C54-TiSi2(311)/Si(111) interface with Te substituted for Si, 0.43×10¹⁴ cm⁻²; DFT (r2SCAN) (remark: an idealized interface; this method failed its lab check); change in n-type Schottky barrier height (doped − undoped): -0.04 eV
Ge_Si substitutional impurity at the TiSi(001)∥Si(111) interface, 0.49×10¹⁴ cm⁻²; DFT (r2SCAN) (remark: an idealized interface; this method failed its lab check); change in n-type Schottky barrier height (doped − undoped): 0.00 eV
zinc substituting for gallium at the Pt(001)/GaN(0001) interface, 1.42×10¹⁴ cm⁻²; hybrid DFT (HSE06) (remark: a coarse k-mesh; a lone dopant may differ; an idealized interface; the same calculation in r2SCAN failed its lab check on Si and Ge); change in n-type Schottky barrier height (doped − undoped): 0.19 eV
interstitial Cl atom at the interface between C54-TiSi2(010) and the Si(001) substrate, 0.67×10¹⁴ cm⁻²; DFT (r2SCAN) (remark: another sort of site lies lower; an idealized interface; this method failed its lab check); change in n-type Schottky barrier height (doped − undoped): -0.03 eV
Al/Si junction, Al(001) on Si(001), with substitutional Se on the Si site at the interface, 1.69×10¹⁴ cm⁻²; hybrid DFT (HSE06) (remark: an idealized interface; the same calculation in r2SCAN failed its lab check); change in n-type Schottky barrier height (doped − undoped): -0.45 eV
Ti5Si3(0001)//Si0.5Ge0.5(111) interface, Ga on Ge/Si site, 0.63×10¹⁴ cm⁻²; DFT (r2SCAN) (remark: another sort of site lies lower; an idealized interface; this method failed its lab check); change in n-type Schottky barrier height (doped − undoped): 0.02 eV
antimony substituting for nitrogen at the Pd(001)/GaN(0001) interface, 1.42×10¹⁴ cm⁻²; DFT (r2SCAN) (remark: a lone dopant may differ; an idealized interface; this method failed its lab check on Si and Ge); change in n-type Schottky barrier height (doped − undoped): -0.30 eV
CoSi2(001)/Si0.5Ge0.5(001) heterojunction with Pt replacing Co at the interface, 1.62×10¹⁴ cm⁻²; hybrid DFT (HSE06) (remark: an idealized interface; the same calculation in r2SCAN failed its lab check); change in n-type Schottky barrier height (doped − undoped): -0.15 eV
aluminum atom replacing silicon at the interface between Ti(0001) and the 4H-SiC(0001) substrate, 0.76×10¹⁴ cm⁻²; DFT (r2SCAN) (remark: an idealized interface; this method failed its lab check on Si and Ge); change in n-type Schottky barrier height (doped − undoped): 0.32 eV
Cl interstitial at the NiSi/Si interface with NiSi(100) ∥ Si(111), 1.3×10¹⁴ cm⁻²; DFT (r2SCAN) (remark: another sort of site lies lower; a lone dopant may differ; an idealized interface; this method failed its lab check); change in n-type Schottky barrier height (doped − undoped): 0.15 eV
C_Si substitutional impurity at the NiSi(212)∥Si(001) interface, 1.69×10¹⁴ cm⁻²; hybrid DFT (HSE06) (remark: another sort of site lies lower; an idealized interface; the same calculation in r2SCAN failed its lab check); change in n-type Schottky barrier height (doped − undoped): -0.01 eV